First-principles data

| formula | symmetry | case | functional | remark | result |
|---|---|---|---|---|---|
| zinc-blende ZnS | F$\bar{4}$3m | (Va$_{Zn}$–H$_{i}$) defect complex, charge -1, atom: Zn with 4 S at 2.27 to 2.38 Å, 3.7 Å from the defect | r2SCAN ΔSCF | such values missed their lab check, which had only other elements | core-level Zn 2p binding-energy shift (relative to the perfect crystal) -0.58 eV; initial-state part of the Zn 2p shift (relative to the perfect crystal) -0.59 eV; final-state (screening) part of the Zn 2p shift (relative to the perfect crystal) 0.01 eV |
| clean InP(110) | - | reaction H2Se(g) → SeH* + H* (dissociative adsorption; SeH goes to the In atom and H to the P atom) at two bonded surface atoms (bare In and bare P), 1.47 nm² cell | r2SCAN+rVV10 | - | Se-In distance at the transition state (a bond that the reaction forms) 2.73 Å; H-P distance at the transition state (a bond that the reaction forms) 1.69 Å; Se-H distance at the transition state (a bond that the reaction breaks) 1.85 Å; lower bound on the transition state's imaginary frequency 711 cm-1 |